First-principles data

A C dopant on an O site (CO) in ferroelectric orthorhombic hafnium(IV) oxide (O site type: 4 × Hf at mean 2.18 Å, spin polarization 1 μB at q = +3 and 0 μB at q = +2) was studied in DD-r2SCAN (remark: it has rearranged away from the named sites; such barriers missed their lab check, and real ones can be far lower), where its classical e⁻ capture barrier (CCD curve crossing, q_initial = +3) equals 1.39 eV, its Marcus electron-capture barrier, q = +3 equals 1.03 eV, its classical thermal barrier for hole capture from the 1D configuration-coordinate model, starting charge state +2 equals 0.96 eV and its activation barrier for capture of a hole at charge +2, Marcus model equals 0.95 eV. Within RPBE on rescaled rev-vdW-DF2 geometries, near-surface diffusion of O away from the bulk in Co/Si-terminated CoSi₂(110) (initial state: most stable subsurface site down to 2.15 Å, final state: most stable surface site, 1.2 O atoms nm⁻²) (remark: not checked against measurements; a lower route may have been missed) is found to have an overall activation barrier Ea (not ZPE-corrected) of 0.69 eV.